Computed values

| Crystal | Space group | System | Method | Remark | Result |
|---|---|---|---|---|---|
| diamond-cubic Ge | Fd-3m | Se on Ge's site next to a vacancy of Ge, in the lowest form on its migration path | hybrid DFT (HSE06) | the same calculation in r2SCAN missed its lab check | lowest eigenvalue of the elastic dipole tensor in charge state -2, with the Fermi level at the VBM (positive for lattice expansion) -6.1 eV; intermediate principal value of the force dipole tensor (elastic dipole, positive for dilation of the crystal) in the -2 charge state, E_F at the valence band top -6.1 eV; largest eigenvalue of the defect force-dipole tensor at charge -2, with the Fermi level at the valence band edge (positive when the defect expands the lattice) -3.4 eV |
| bare Co(0001) | - | reaction AlMe2(OiPr) → AlCH3* + CH3* + C3H7O* (in which further bonds part too; AlMe2(OiPr) = isopropoxodimethylaluminium), 0.84 nm² cell | r2SCAN+rVV10 | not checked against measurements; other bonds change too | adsorbed-product state energy with respect to the isolated reactants -2.13 eV |
| TiP-type PZr | - | cell and coordinates from the r²SCAN meta-GGA | LAK + Boltzmann transport with a constant mean free path | the same calculation in r2SCAN missed its lab check | Hall carrier density at 295 K from the absolute value of the average Hall coefficient 0.622 ×10²² cm⁻³; Hall-effect mobility at 295 K per nm of carrier mean free path 4.06 cm² V⁻¹ s⁻¹ |
| solid Ba(C12H26O6)(hfac)2 (C12H26O6 has SMILES COCCOCCOCCOCCOCCOC) | - | molecular crystal, space group C2/c, Z = 4 in the primitive cell | r2SCAN+rVV10//rev-vdW-DF2 | the same calculation in rev-vdW-DF2 missed its lab check on differences between like compounds | E_sub (no ZPE or thermal corrections) 182.6 kJ/mol; ΔH_subl at 298 K (est., static energy less 2RT) 177.6 kJ/mol |
| tungstenite (S₂W) | P6₃/mmc | tungsten-site scandium | r2SCAN+rVV10 with HSE06 band edges | less sure for a partly filled d or f shell; a charge may not be stable; an unsure finite-size correction; this method missed its lab check | (3-/2-) level relative to the valence band maximum 1.57 eV; (3-/2-) level's depth below the conduction band minimum 0.01 eV |
| the product complex of the gas-phase ligand exchange RuCl2(CO)3 + Si2H6 → RuHCl(CO)3 + SiH3SiH2Cl | - | singlet | ωB97X-D3(BJ) | - | scissile Ru–Cl bond distance 2.50 Å; ruthenium-chlorine bond order from Mayer analysis for the bond that the reaction breaks 0.40; scissile Si–H bond distance 3.47 Å; silicon-hydrogen bond order from Mayer analysis for the bond that the reaction breaks 0.00; distance between the Ru and H atoms that become bonded in the reaction 1.60 Å; Ru–H Mayer BO (bond made in the reaction) 0.89 |
| *Mo(C₆H₆)(CO)₃ + *O → *Mo(C₆H₆)(CO)₂ + *CO₂ on Mo(110) | - | - | harmonic transition-state theory on optB88-vdW//rev-vdW-DF2 | the same calculation in rev-vdW-DF2 missed its lab check on barriers | log10 of the forward rate constant in s⁻¹ at 200 °C, per site at unit coverages -12.0; log10 of the forward rate constant in s⁻¹ at 300 °C, per site at unit coverages -7.5; log10 of the forward rate constant in s⁻¹ at 400 °C, per site at unit coverages -4.4; log10(k_rev/s⁻¹) at 300 °C, per site at unit coverages 3.3 |
| Al₃Os₂ | I4/mmm | native aluminum interstitial | PBEsol + defect scattering theory | not checked against measurements; may not be converged with the cell's size; a host atom left its site as it relaxed; spin-orbit coupling would change it | isotropic average of the dilute-limit defect resistivity per at.% 35.3 μΩ cm per at.% |
| amorphous indium gallium zinc oxide with an atomic ratio of In:Ga:Zn = 1:2:1 | - | O atom (neighbours Zn at 1.98 Å (which has 5 O), Ga at 2.01 Å (5 O), In at 2.18 Å (5 O), In at 2.25 Å (5 O); 2.79 Å from the defect) at an O vacancy (charge +2; the missing O was bonded to 3 In; nearest metals In at 2.3 Å, In at 2.5 Å, In at 2.7 Å, Ga at 3.3 Å and Ga at 3.9 Å) | r2SCAN ΔSCF | not checked against measurements; a learned potential made the glass; without the cell's charged background, about 0.2 eV higher per unit of positive charge | ΔE_B(O 1s) with respect to the pristine-film O average 0.23 eV |
| an isolated pair of neutral F and I atoms | - | lowest electronic state found, relative to the separate atoms | scalar-relativistic ωB97M-V | not checked against measurements | pair interaction energy at an interatomic distance of 0.5 Å 936.0 eV; pair interaction energy at an interatomic distance of 0.6 Å 533.0 eV; pair interaction energy at an interatomic distance of 0.7 Å 324.6 eV; pair interaction energy at an interatomic distance of 0.8 Å 204.0 eV; pair interaction energy at an interatomic distance of 0.9 Å 126.0 eV; pair interaction energy at an interatomic distance of 1 Å 75.24 eV |
| amorphous indium gallium zinc oxide with an atomic ratio of In:Ga:Zn = 4:1:1 | - | O atom (bonded to 1 In, 1 Ga and 2 Zn at 1.85 to 2.32 Å), pristine, quenched model 3 | r2SCAN with semicore states | such values missed their lab check; a learned potential made the glass | NQCC C_Q for ¹⁷O -3.24 MHz |
| HF-assisted hydrolysis of the Si–Cl bond in Si(OH)₃-Cl in aqueous solution | - | extra explicit waters: 3, etchant: 1 M, mechanism: associative, path: alternative to the lowest found | ωB97M-V/SMD//B3LYP-D4 | this method missed its lab check | free energy of activation ΔG_act (25 °C, max. rise from reactants or any prior minimum) 51.5 kJ/mol |
| an isolated pair of neutral Xe and Ba atoms | - | lowest electronic state found, relative to the separate atoms | scalar-relativistic LDA | not checked against measurements | pair interaction energy at an interatomic distance of 0.35 Å 10604.5 eV; pair interaction energy at an interatomic distance of 0.4 Å 7339.6 eV; pair interaction energy at an interatomic distance of 0.45 Å 5248.9 eV; pair interaction energy at an interatomic distance of 0.5 Å 3814.7 eV; pair interaction energy at an interatomic distance of 0.6 Å 2090.5 eV; pair interaction energy at an interatomic distance of 0.7 Å 1271.9 eV |
| reduced-density amorphous InGaZnO₄ (ρ = 5.24 g cm⁻³) | - | O atom (bonded to 1 In and 2 Ga; 3.96 Å from the defect) at an O vacancy holding one H (charge +1; as H on metal; the missing O was bonded to 1 In, 1 Ga and 1 Zn; nearest metals Zn at 1.8 Å, In at 2.0 Å, Ga at 2.8 Å, Zn at 3.0 Å and Zn at 3.3 Å) | DFT (r2SCAN) | not checked against measurements; a learned potential made the glass; the structure isn't a minimum in HSE06; without the cell's charged background, about 0.2 eV higher per unit of positive charge; with the core hole its sign may differ | initial-state O 1s core-level binding energy shift relative to the O average in the defect-free film 0.42 eV; initial-state O 1s core-level binding energy shift relative to the same atom in the defect-free structure -0.01 eV |
| the gas-phase reaction AlMe2Cl(AsH3) → AlMe2Cl + AsH3 | - | - | ωB97M(2)//PBE0-D3(BJ) | this method missed its lab check | BDE at 298 K 36.1 kJ/mol |
| a-Si₃N₄ with an areal density of 4.3 per nm² for NH₂ and 4.3 per nm² for NH | - | tris(acetylacetonato)ruthenium adsorbed on a full inhibitor layer of acetic acid (bound by AcOH + NH2* → C2H3O2* + NH3; 4.3 per nm²), less one molecule per cell,, supercell area of 1.16 nm² | rev-vdW-DF2//r2SCAN+rVV10 | not checked against measurements; one patch of a glass that a learned potential made; the slab has a lower form | adsorption energy for molecular (undissociated) adsorption, negative if favourable -1.06 eV |